Fe2PtCu (#123) by r²SCAN -> resistivity times mean free path along worst axis 11.7 ×10⁻¹⁶ Ω m², spin polarisation of current 44 %
RbYPuCl6 (#163) by r²SCAN+U -> field gradient Vzz (Rb) -0.29 ×10²¹ V/m², field gradient's asymmetry (Rb) 0.00, quadrupole coupling size (Rb) 0.943 MHz, highest NQR line (Rb) 0.471 MHz, field gradient Vzz (Y) -0.144 ×10²¹ V/m², field gradient's asymmetry (Y) 0.00
Sc2TiZn3 (P4/mmm) by r²SCAN -> energy of formation -0.3 eV per atom
C8H3BrO4Zn (P21/c) by r²SCAN+rVV10 -> energy of formation -0.5 eV per atom
Na3AmBi2 (#164) by r²SCAN+rVV10 -> largest spin moment within a sphere 6.56 μB
Hf2ZrTaN (P4/mmm) by r²SCAN -> mean Bader basin volume (Hf) 16.3 Å³, mean Bader basin volume (Zr) 15.5 Å³, mean Bader basin volume (Ta) 29.0 Å³, mean Bader basin volume (N) 11.6 Å³
Nd2(HPO3)3·H2O (#14) by r²SCAN -> electron mass (at 24° from the normal to the bc plane) 4.4 m_e, electron mass (along b) 9.8 m_e, electron mass (at 3° from [10−1]) 47 m_e
Zr4CS (#12) by r²SCAN (remark: elastically unstable) -> elastic constant (C44) 98.6 GPa, elastic constant (C55) 93.4 GPa, elastic constant (C66) -0.5 GPa, elastic constant (C15) -6.2 GPa, elastic constant (C25) 24.1 GPa, elastic constant (C35) -19.6 GPa
Rh3Sn (#194) by r²SCAN -> states at Fermi level with spin-orbit coupling 0.81 per eV per atom
AcFe2I8 (#8) by r²SCAN+U+rVV10 -> energy above hull 129 meV/atom, density 4.75 g/cm³, formation energy with spin-orbit coupling -0.764 eV/atom
Pd3Se2 (#15) by r²SCAN (remark: elastically unstable) -> elastic constant (C44) 2.7 GPa, elastic constant (C55) 9.9 GPa, elastic constant (C66) 31.6 GPa, elastic constant (C15) 3.2 GPa, elastic constant (C25) -4.4 GPa, elastic constant (C35) -15.0 GPa
metavariscite (AlPO4·2H2O) by HSE06 -> computed least direct gap 7.61 eV, computed band gap with spin-orbit coupling 7.61 eV
V2Pd8Ge (#71) by r²SCAN -> nearest neighbours (Pd–Ge) 2.38 Å, nearest neighbours (Pd–Pd) 2.66 Å, nearest neighbours (V–Pd) 2.67 Å
Au8Ga2Ge (#12) by HSE06 -> computed band gap 0.0 eV
Zr5TaRu6 (Immm), 99Ru Mössbauer spectrum by r²SCAN -> mean isomer shift against Ru metal -0.05 mm/s
V6BC3 (#11) by r²SCAN -> unscreened plasma energy of free electrons 2.42 eV, least unscreened plasma energy over polarisations 2.29 eV, lowest plasmon 12.02 eV, sunlight absorbed by an opaque piece 42 %, daylight through a 10 nm film 19 %, width of hyperbolic range 0.00 eV
Eu5Pt2 (#15) by r²SCAN -> mean Bader basin volume (Eu) 27.5 Å³, mean Bader basin volume (Pt) 39.4 Å³
C13H10BrNO2 (#2) by r²SCAN+rVV10 -> electrons per atom (filled shells, C 2p) 2.7, band centre from the valence band top (filled shells, C 2p) -5.34 eV, electrons per atom (filled shells, H 1s) 0.6, band centre from the valence band top (filled shells, H 1s) -6.59 eV, electrons per atom (filled shells, O 2p) 4.6, band centre from the valence band top (filled shells, O 2p) -5.41 eV
YFeCo (P-6m2) by r²SCAN -> nearest neighbours (Fe–Co) 2.21 Å, nearest neighbours (Y–Co) 3.05 Å
KCa3SbO6 (R-3c) by r²SCAN -> electron density of states mass 0.43 m_e, effective density of conduction states at 300 K 7e+18 per cm³, distance to the next conduction band 1.36 eV, hole mass 4.1 m_e, hole density of states mass 6.6 m_e, effective density of valence states at 300 K 4.2e+20 per cm³
Mg3Pt2Sn2 (#194) by r²SCAN -> permittivity at 633 nm (ε1) -5.1, permittivity at 633 nm (ε2) 18
Ba2RuAuN (#123) by r²SCAN+rVV10 -> shear modulus 31.7 GPa, Young's modulus 82.6 GPa, Poisson ratio 0.30, density 7.93 g/cm³, hydrostatic bulk modulus 63.5 GPa, universal anisotropy index 3.4
KFeNpN3 (P-1) by r²SCAN shifted to the HSE06 gap -> refractive index at 589 nm (at 33° from c) 2.18, refractive index at 589 nm (at 42° from a) 3.69, refractive index at 589 nm (at 48° from a) 4.29
In3WO7 (#1) by HSE06 -> sizes of the largest moments within atomic spheres (W) 0.36 μB